First-principles data

With DFT-PBEsol, we obtain for Mn substituting for Ge in Fe13Ge3 in Pm-3m (1 in 6) a density of states N(E) averaged over approximately E_F ± 0.4 eV of 0.993 states/eV per atom, a spin polarisation in the vicinity of the Fermi level of 8.61 %, a net spin magnetization integrated over the cell of 51.13 μB and a maximum site-projected spin moment of 2.480 μB.

With rev-vdW-DF2, we obtain for CsK3Na4Se2Te2 in I4mm (remark: doubtful: it includes the strain energy of another functional's geometry) a mixing energy relative to K2Na2SeTe and Cs2Na2SeTe in the P4mm structure of 6.728 meV/atom.

Calculations on a (0 1 0)-oriented surface of CaAuZn2 in Cmcm (9.9 Å slab) with r2SCAN+SOC (remark: doubtful) yield a density of states N(E) averaged over approximately E_F ± 0.2 eV of 0.521 states/eV per atom.

With r2SCAN+rVV10, we obtain for Mn_Cu in Mg4AuCu in I422 (1 in every 4 substituted) a density of states N(E) averaged over approximately E_F ± 0.4 eV of 0.373 states/eV per atom, a spin polarisation in the vicinity of the Fermi level of -8.34 % and a maximum site-projected spin moment of 4.008 μB.

Calculations on a (11-20)-oriented surface of NiGeO3 in R-3 (7.4 Å slab) with DFT-PBEsol yield a γ_surf of 1.46 J/m².

With HISS, we obtain for Hf_Ti in Ti3Se4 in P6_3/m (1 in every 12 substituted) (remark: doubtful: the average over energy may be far from the value at the Fermi level itself, and can even change the other way) a density of states N(E) averaged over approximately E_F ± 0.4 eV of 0.316 states/eV per atom.

With r2SCAN+D3(BJ)-ATM, we obtain for neutral Va_S (site 4 of 6) in Cd7S6Se in R3m (supercell size: 42 atoms, reference: pure elements) (remark: doubtful: it includes the strain energy of another functional's geometry) an E_form of 3.29 eV.

With r2SCAN+rVV10, we obtain for a neutral Sb vacancy in CsKAgSb in P21/m (32-atom cell, from the pure elements) (remark: doubtful) an E_form of 3.24 eV.

With DFT-PBEsol, we obtain for neutral Ni_Sb in Ni9SiSb2 in P4/mmm (supercell size: 48 atoms, reference: pure elements) an E_form of 0.66 eV.

Calculations on In substituting for Ge in VCo6Ge in P4/mmm (1 in 4) with BEEF-vdW (remark: doubtful: it includes the strain energy of another functional's geometry) yield a substitution energy E_sub of 1.31 eV.

With TASK, we obtain for La2PdAl6 in P-3m1 a density of states N(E) averaged over approximately E_F ± 0.2 eV of 0.506 states/eV per atom.

Calculations on Bi_Sn in Pb2SnSe2Te in P3m1 (1 in every 4 substituted) with DFT (LDA) (remark: doubtful: it includes the strain energy of another functional's geometry) yield a substitution energy E_sub of 0.56 eV.

Calculations on Mn4FeNi5 in C2/m with DFT-PBEsol yield a magnetic moment of 2.07 Bohr magnetons per atom.

Calculations on Sr2AlBiO6 in P2_1/c with DD-RSH-CAM yield a calculated E_LUMO − E_HOMO of 3.834 eV.

Calculations on As_Se in Cu2HgGeS3Se in Cm (1 in every 4 substituted) with DFT (r2SCAN) yield a substitution energy E_sub of 0.92 eV.

With hybrid DFT (HSE06), we obtain for a film with its surfaces parallel to the (101) planes of Ti3Mo2Zn (~9 Å thick ({310} of the parent cubic lattice), outermost Ti replaced by Zr) a calculated band gap of 0.00 eV.

Calculations on Al_Ge in Cs2GeF2Cl4 in I4/mmm (1 in every 4 substituted) with hybrid DFT (HSE06) yield a calculated maximum bandgap in the neighbourhood of the Fermi energy of 4.271 eV, a calculated E_LUMO − E_HOMO of 0.045 eV and a maximum site-projected spin moment of 0.193 μB.

With DFT (r2SCAN), we obtain for Ge3Si13 in P1 a unit-cell parameter a of 5.482 Å, a length of lattice vector b of 6.711 Å and a length of lattice vector c of 10.26 Å.

Calculations on a nanosheet of TiGeTe6 in C2/m (layer count 2) with r2SCAN+rVV10 yield an IP of 4.92 eV.

Calculations on Cd2Sn2PSb3 in C2 with DFT-PBEsol yield a unit-cell parameter a of 13.96 Å, a length of lattice vector b of 6.388 Å and a length of lattice vector c of 6.322 Å.

With hybrid DFT (HSE06), we obtain for NaAgV2O4F4 in P2/c a calculated maximum bandgap in the neighbourhood of the Fermi energy of 3.620 eV and a calculated E_LUMO − E_HOMO of 3.620 eV.

With DFT (r2SCAN), we obtain for Co3Ni in Pmmn a density of states N(E) averaged over approximately E_F ± 0.2 eV of 0.594 states/eV per atom, a spin polarisation in the vicinity of the Fermi level of -59.78 % and a maximum site-projected spin moment of 1.907 μB.

With r2SCAN+rVV10, we obtain for Bi_Pt in Sn3PtS3Se5 in P3m1 (1 in every 4 substituted) (remark: doubtful: the moment doesn't fit the electron count, so bands are partly filled on this k-mesh) a calculated maximum bandgap in the neighbourhood of the Fermi energy of 0.399 eV and a calculated E_LUMO − E_HOMO of 0.000 eV.

Calculations on a (1 0 0)-oriented surface of CsNaSb in I4/mmm (8.2 Å slab) with DFT (r2SCAN) yield an E_vac − E_F of 2.68 eV.